DFT results

| Formula | Space group | Theory | Formation energy [eV/atom] | measured |
|---|---|---|---|---|
| Hf2TiN2 | C2/m | r2SCAN | -1.61 | - |
| orthorhombic Al2Mo3O12 | - | r2SCAN | -2.46 | - |
| GdTl3 | Pm-3m | r2SCAN | -0.30 | formation enthalpy = -35.22 kcal/mol, or -0.3818 eV/atom (AuCu3 type, 298 K, DTA) |
| ErRhIn | P-62m | r2SCAN | -0.86 | - |